First-principles data

NiRuGe2 in P2_1, (010) in-plane biaxial strain of -1.6% by DFT (PBEsol) (remark: doubtful) → density of states within about 0.2 eV of the Fermi level 0.179 states/eV per atom
ordered GaSb0.5P0.5As in I-4m2, in the Ga2AlPAs2 lattice by DFT (PBEsol) → density of states within about 0.2 eV of the Fermi level 0.458 states/eV per atom
hexagonal close-packed Ru, (10-10) in-plane biaxial strain of -1.5% by DFT (PBE) → density of states within about 0.2 eV of the Fermi level 0.786 states/eV per atom, mean Fermi velocity 6.854 10⁵ m/s, energy relative to the unstrained cell 13.58 meV/atom, mean in-plane stress, positive in tension -10.49 GPa
Co6WTa in P-6m2, (10-10) in-plane biaxial strain of +2% by DFT (PBE) → density of states within about 0.2 eV of the Fermi level 0.786 states/eV per atom, spin polarisation near the Fermi level -5.42 %, largest spin moment on one atom 0.529 μB, mean in-plane stress, positive in tension 8.720 GPa